According to r²SCAN, Y3AuS6 (space group P-1, No. 2) has a nearest neighbours (Au–S) of 2.37 Å and a nearest neighbours (Y–S) of 2.71 Å.
According to r2SCAN+rVV10, Ag2ScSn3Te6 (space group C2/m, No. 12) has an electrons per atom (filled shells, Ag 4d) of 9.9, a band centre from the Fermi level (filled shells, Ag 4d) of -4.22 eV, an electrons per atom (filled shells, Sc 3d) of 1.7, a band centre from the Fermi level (filled shells, Sc 3d) of -2.43 eV, an electrons per atom (filled shells, Sn 5s) of 1.8 and a band centre from the Fermi level (filled shells, Sn 5s) of -6.23 eV.